First-principles data

r2SCAN+rVV10 gives one H2O molecule in OSG (SiCOH) with one methyl group per Si atom (modeled as Si22C22O33H66) (static structure, most stable location in one simulation box, center-to-nearest-atom distance in undisturbed glass: 2.51 Å, shortest contact: H···O 2.07 Å) (remark: the glass is a bond-switching model) a Bader charge q_mol of the molecule of -0.02 e, a maximum bond length in the molecule of 0.971 Å, a maximum host-atom displacement of 0.36 Å and a distortion energy of the glass matrix of 0.05 eV. DD-PBE0 gives interstitial O in amorphous In-Ga oxide (In:Ga = 1:2) (at a site where it rests at charge 0 as a peroxide ion, with O bonded to Ga at 1.97 Å, Ga at 1.99 Å, and O bonded to Ga at 2.13 Å, In at 2.23 Å, Fermi level at the conduction band minimum, against ½O2) (remark: a learned potential made the glass; not checked against measurements, and a related check on crystals missed; one site in one model) an E_f (q = 0) of 1.13 eV and an E_f (q = -2) of -1.73 eV. r²SCAN predicts that a Si dangling bond (backed by three Si, a centre of the Pb family) near the interface of SiO2 layer on Si0.75Ge0.25(110) strained to match silicon in-plane (0.9 Å into the Si0.75Ge0.25 from interface 1, total charge 0, reaction: Si• + H2 → Si-H + H) (remark: one path at one site in one model; the released atom ends up bonded, not free; the products have a lower arrangement; the same calculation in HSE06 missed its lab check) has a reverse activation energy of 0.66 eV. binary-encounter-Bethe (BEB) theory on Hartree-Fock orbitals with an ωB97M-V threshold predicts that gaseous Hf(SiH3)Cl3 (name: trichloro(silyl)hafnium) (remark: not checked against measurements; Hartree-Fock's electronic state may differ from DFT's) has a σ_max (total electron-impact ionization) of 16.8 Å² and an incident electron energy at maximum ionization cross section of 68 eV.